Calculated properties

| Compound | Symmetry | System | Functional | Remark | Result |
|---|---|---|---|---|---|
| Sr_i in a-Si:H ([H] = 10 at.%) | - | average of the lowest-energy sites of the cells | r²SCAN | not checked against measurements; a learned potential made the glass; a charge between them is left out, as it didn't stay on the guest | transition level (2+/0) above Ev 0.55 eV |
| Si (elemental silicon) | - | Si_i-As_Si pair, M_tot = 0 μ_B at q = +3, M_tot = 1 μ_B at q = +2 | DD-r2SCAN | one charge is never the lowest (negative U); the pair isn't bound at some charges | triple donor level (3+/2+) above Ev 0.16 eV; triple donor level (3+/2+) below Ec 0.98 eV |
| tetragonal SrTiO3 | I4/mcm | Ru on Ti's site, net spin 2 μB at charge +2 and 3 μB at charge +1 | HSE | depends on the cell's size; the host itself traps this carrier about as well; may include a distortion of the host itself | double donor level (2+/+) above Ev 0.42 eV; double donor level (2+/+) below Ec 2.93 eV |
| α-Al2O3 | R-3c | Re on Al's site, net spin 3 μB at charge +1 and 2 μB at charge 0 | r²SCAN | this method missed its lab check | donor level (+/0) above Ev 4.07 eV; donor level (+/0) below Ec 3.08 eV |
| Al4Sb3As | P-43m | vanadium (V, which isn't a vacancy) on Al's site, an ordered alloy | DD-RSH-CAM | spin-orbit coupling matters here, and is left out; less sure for a partly filled d or f shell; this method missed its lab check | acceptor level (0/−) above Ev 0.65 eV; acceptor level (0/−) below Ec 0.82 eV |
| o-hafnium(IV) oxide | Pca21, #29 | Sr_Hf-Sr_Hf pair, most favourable atomic arrangement for each defect charge | r²SCAN | not checked against measurements | double acceptor level (−/2−) above Ev 0.48 eV; pressure coefficient of ε(-1/-2) − EV 10 meV/GPa; pressure coefficient of the energy separation from the (-1/-2) level up to the CBM 1 meV/GPa |
| GaN (gallium mononitride) | - | Mg_Ga-Li_Ga pair, M_tot = 2 μ_B at q = +1, M_tot = 1 μ_B at q = 0 | DD-r2SCAN | the same atoms are lower as another defect | donor level (+/0) above Ev 0.80 eV; donor level (+/0) below Ec 2.89 eV |
| CuAu-I ordered In0.5Ga0.5As | - | Ru_Ga, M_tot = 0 μ_B at q = +1, M_tot = 1 μ_B at q = 0 | DD-r2SCAN | - | donor level (+/0) above Ev 0.49 eV; donor level (+/0) below Ec 0.16 eV |
| an extra W atom in amorphous SiOₓ with x = 1.5 | - | mean over cells' lowest sites | r2SCAN+rVV10 on r2SCAN geometries | not checked against measurements; the glass is a bond-switching model; inside a band | double donor level (2+/+) above Ev -0.01 eV |
| P on Cl's site in free-standing monolayer BiOCl | - | - | dielectric-dependent range-separated hybrid r2SCAN | depends on the cell's size; the same atoms are lower as another defect; one charge is never the lowest in HSE06 (negative U); such values missed their lab check | donor level (+/0) above Ev 2.54 eV; donor level (+/0) below Ec 2.39 eV; vacuum-aligned ε(+1/0) -6.26 eV |
| A-type lanthanum sesquioxide | - | Zr_La-N_O pair, most favourable atomic arrangement for each defect charge | HSE | its two charges lie on unlike sites or axes; not checked against measurements | transition level (0/2−) above Ev 4.93 eV; pressure coefficient of ε(0/-2) − EV 16 meV/GPa; pressure coefficient of the energy separation from the (0/-2) level up to the CBM -10 meV/GPa |
| InGaZnO4 (indium gallium zinc oxide) | P2/m, #10 | O_i-W_In pair, cation-ordered structure, In site coordinated by 6 O, average distance 2.19 Å, total magnetic moment 0 μB for q = +1 and 1 μB for q = 0, metastable configuration for q = +1 | HSE | - | donor level (+/0) above Ev 2.75 eV; donor level (+/0) below Ec 0.27 eV |
| zircon (ZrSiO4) | - | Ge_Zr | r2SCAN with HSE06 band edges + a polaron self-interaction correction | a charge may not be stable; the host's gap may be too narrow; the carriers probably lie mostly on the host's atoms | donor level (+/0) above Ev 0.94 eV; donor level (+/0) below Ec 5.51 eV |
| diamond-cubic Ge | Fd-3m | P on Ge's site next to a vacancy of Ge, in its lowest form at each charge | DD-r2SCAN | the spin is unsure | acceptor level (0/−) above Ev 0.14 eV; pressure coefficient of ε(0/-1) − EV 0 meV/GPa; pressure coefficient of the energy separation from the (0/-1) level up to the CBM 48 meV/GPa |
| zinc-blende GaAs | F-43m | Ga on As's site next to S on As's site, in its lowest form at each charge | r²SCAN | - | acceptor level (0/−) above Ev 0.33 eV; pressure coefficient of ε(0/-1) − EV 3 meV/GPa; pressure coefficient of the energy separation from the (0/-1) level up to the CBM 107 meV/GPa |
| MgO (magnesium monoxide) | - | Ga_Mg-Al_Mg pair, most favourable atomic arrangement for each defect charge | r²SCAN | the pair may not be bound; not checked against measurements | transition level (2+/0) above Ev 4.52 eV; pressure coefficient of ε(+2/0) − EV 37 meV/GPa; pressure coefficient of the energy separation from the (+2/0) level up to the CBM 24 meV/GPa |